{"formula": "low-density a-InGaZnO4 (ρ = 5.53 g/cm³)", "case": "Ga atom (with a share of the trapped electrons; neighbours O at 1.89, 1.90 and 1.93 Å; nearest metal Zn at 2.42 Å; 3.73 Å from the defect) at interstitial H (charge -1; as a hydroxyl; nearest metals Zn at 2.4 Å, Zn at 2.6 Å, In at 2.8 Å, Zn at 3.2 Å and In at 3.3 Å)", "xc": "LAK on r2SCAN geometries", "remark": "such values missed their lab check; a learned potential made the glass; metals trap two of the electrons, and in HSE06 such forms are almost never as stable as charge +1", "quadrupole interaction constant C_Q of the ⁷¹Ga nucleus [MHz]": -23.8, "asymmetry parameter η of the electric field gradient tensor": 0.19}